First-principles data

HSE06 predicts that neutral Pt on the La site in La2Pt4ZnGa3 (P-4m2, tetragonal) (30-site supercell) has a near-Fermi-level density of states (DOS, window half-width ≈ 0.4 eV) of 0.467 states/eV per atom.
HISS predicts that a Mn dopant on a Ni site in Hf4NiSi (I422, tetragonal) (1 in every 4 substituted) (remark: doubtful: the average over energy may be far from the value at the Fermi level itself, and can even change the other way) has a near-Fermi-level density of states (DOS, window half-width ≈ 0.4 eV) of 0.643 states/eV per atom.
r2SCAN gives a neutral W vacancy (site 2 of 2) in NbWCN (Cm) (24-atom cell) a near-Fermi-level density of states (DOS, window half-width ≈ 0.4 eV) of 0.282 states/eV per atom.
SCAN+rVV10 gives Cl substituting for B in CrB-type NbB (Cmcm) (1 in 14) a near-Fermi-level density of states (DOS, window half-width ≈ 0.4 eV) of 0.341 states/eV per atom.
r2SCAN+rVV10 predicts that a Pd dopant on an Au site (site 3 of 3) in NiAu3 (I4/mmm, tetragonal) (16.7% Pd substitution) has a near-Fermi-level density of states (DOS, window half-width ≈ 0.4 eV) of 1.232 states/eV per atom.
PBEsol gives neutral Mg on the Y site in Mg2YSnN (P4/mmm, tetragonal) (30-site supercell) a near-Fermi-level density of states (DOS, window half-width ≈ 0.4 eV) of 0.124 states/eV per atom.
HSE06 gives a Sn dopant on a Ge site in Ba2Mg6Ge3 (P31m, trigonal) (1 in every 9 substituted) a near-Fermi-level density of states (DOS, window half-width ≈ 0.4 eV) of 0.316 states/eV per atom.
HSE06 predicts that Ca2RhPd3Ge4 (P-4m2) has a near-Fermi-level density of states (DOS, window half-width ≈ 0.4 eV) of 0.348 states/eV per atom, a G_VRH of 41.37 GPa, a polycrystalline Young's modulus (Hill) of 109.8 GPa, a second-order elastic constant C11 of 150.9 GPa, a second-order elastic constant C12 of 60.76 GPa and a second-order elastic constant C13 of 95.36 GPa.
optB86b-vdW gives HfTaFe4 (F-43m, cubic) a near-Fermi-level density of states (DOS, window half-width ≈ 0.4 eV) of 1.067 states/eV per atom, a degree of spin polarisation around E_F of -21.08 % and a maximum local spin moment of 1.781 Bohr magnetons.
HSE06 gives neutral Rh on the Co site in RhCo3 (P6_3/mmc, hexagonal) (24-site supercell) (remark: doubtful: the cells may be in different spin or electronic states, so their differences needn't come from the stated change) a near-Fermi-level density of states (DOS, window half-width ≈ 0.4 eV) of 0.393 states/eV per atom, a degree of spin polarisation around E_F of -40.27 %, a total spin moment per cell of 41.09 Bohr magnetons and a maximum local spin moment of 2.255 Bohr magnetons.
r2SCAN+SOC predicts that neutral Ta on the Mo site in TaMoS2Se2 (Pmc2_1, orthorhombic) (24-site supercell) has a near-Fermi-level density of states (DOS, window half-width ≈ 0.4 eV) of 0.480 states/eV per atom.
PBEsol predicts that Sc2ZrPd3 (P4/mmm) has a near-Fermi-level density of states (DOS, window half-width ≈ 0.4 eV) of 0.840 states/eV per atom.
rMS-RPBEl gives A15 V3Au a near-Fermi-level density of states (DOS, window half-width ≈ 0.4 eV) of 1.354 states/eV per atom.
PBEsol gives a neutral Ti vacancy (6-fold site) in Ti4C3Bi (R-3m) (32-atom cell) a near-Fermi-level density of states (DOS, window half-width ≈ 0.4 eV) of 0.486 states/eV per atom.
HSE06 predicts that LaPt3Al2 (Cmcm, orthorhombic) has a near-Fermi-level density of states (DOS, window half-width ≈ 0.4 eV) of 0.387 states/eV per atom.
r2SCAN gives a neutral Nb monovacancy in Be12Nb (I4/mmm, tetragonal) (52-site supercell) a near-Fermi-level density of states (DOS, window half-width ≈ 0.4 eV) of 0.177 states/eV per atom.
r2SCAN gives Ca3Ag2Al9 (C2/m, monoclinic) a near-Fermi-level density of states (DOS, window half-width ≈ 0.4 eV) of 0.237 states/eV per atom.
PBEsol predicts that a neutral Pd monovacancy (site 1 of 2) in Pd2Ni12Ge7 (P-6, hexagonal) (42-site supercell) has a near-Fermi-level density of states (DOS, window half-width ≈ 0.4 eV) of 0.503 states/eV per atom.
HSE06 gives Zr2Ir6B (Fm-3m, cubic) a near-Fermi-level density of states (DOS, window half-width ≈ 0.4 eV) of 0.285 states/eV per atom.
r2SCAN+rVV10 gives Sc6CoAg2 (Amm2, orthorhombic) a near-Fermi-level density of states (DOS, window half-width ≈ 0.4 eV) of 1.323 states/eV per atom.
HSE06 predicts that YIrSn (Pnma, orthorhombic) has a near-Fermi-level density of states (DOS, window half-width ≈ 0.4 eV) of 0.415 states/eV per atom.
HSE06 predicts that a Ni dopant on an Al site (next to 9 Al and 3 Mo) in MoAl5 (R-3c, rhombohedral) (1 in every 40 substituted) has a near-Fermi-level density of states (DOS, window half-width ≈ 0.4 eV) of 0.147 states/eV per atom.
BEEF-vdW predicts that InCuBi (F-43m) (remark: doubtful) has a near-Fermi-level density of states (DOS, window half-width ≈ 0.4 eV) of 0.534 states/eV per atom.
PBEsol predicts that neutral Ti on the Sb site in Hf3Ti7Ga3Sb3 (P-62m, hexagonal) (32-site supercell) has a near-Fermi-level density of states (DOS, window half-width ≈ 0.4 eV) of 0.837 states/eV per atom.
PBEsol predicts that LaB2C2 (P4/mbm, tetragonal) has a near-Fermi-level density of states (DOS, window half-width ≈ 0.4 eV) of 0.190 states/eV per atom.
r2SCAN+rVV10 gives Ag substituting for Pd in MgScPd4Ga2 (P4/mmm) (1 in 16) a near-Fermi-level density of states (DOS, window half-width ≈ 0.4 eV) of 0.426 states/eV per atom.
HSE12 gives Pt6Ni5Al (C2/m) a near-Fermi-level density of states (DOS, window half-width ≈ 0.4 eV) of 0.232 states/eV per atom, a degree of spin polarisation around E_F of -18.45 % and a maximum local spin moment of 1.448 Bohr magnetons.
PBEsol+SOC gives Mn3Ge (R-3m, rhombohedral) a near-Fermi-level density of states (DOS, window half-width ≈ 0.4 eV) of 1.174 states/eV per atom, a maximum local spin moment of 2.352 Bohr magnetons and a magnitude of the largest atomic orbital magnetic moment of 0.016 Bohr magnetons. In the lab, Mn3Ge (D0_19, P63/mmc) shows an ordered moment of 2.4 μB (for Mn, 77 K, composition Mn3.4Ge).
r2SCAN+rVV10 gives Fe2Co3Ni3 (P-4m2) a near-Fermi-level density of states (DOS, window half-width ≈ 0.4 eV) of 0.651 states/eV per atom, a degree of spin polarisation around E_F of -59.85 % and a maximum local spin moment of 2.997 Bohr magnetons.
PBEsol predicts that a neutral In monovacancy (site 2 of 5) in Ag3In5Sn (Cm, monoclinic) (27-site supercell) has a near-Fermi-level density of states (DOS, window half-width ≈ 0.4 eV) of 0.411 states/eV per atom.
HSE06 predicts that a Zn dopant on a Pd site in PtPdCu6 (P4/mmm, tetragonal) (1 in every 4 substituted) has a near-Fermi-level density of states (DOS, window half-width ≈ 0.4 eV) of 0.213 states/eV per atom.
r2SCAN gives an Ir dopant on a Ti site in alpha-Ti2O3 (1 in every 16 substituted) a near-Fermi-level density of states (DOS, window half-width ≈ 0.4 eV) of 0.545 states/eV per atom.